Calculated properties

Calculations on an O vacancy near the interface of HfO2 on Ge(001) (1.2 Å into the amorphous HfO2 from interface 1, the upper (001) face of Ge against HfO2, at a site bonded to 1 Ge + 1 Hf) with HSE06 hybrid DFT (remark: one site in one model; a metastable level; not converged with the cell's size; this method missed its lab check) yield an E(+1/0) − E_V, with E_V of Ge of 0.33 eV, a CTL (+1/0) depth below the Ge CBM of 0.33 eV, an E(+1/0) − E_V, with E_V of amorphous HfO₂ of 2.23 eV and an energy from the +1/0 transition level up to the amorphous HfO₂ CBM of 3.33 eV.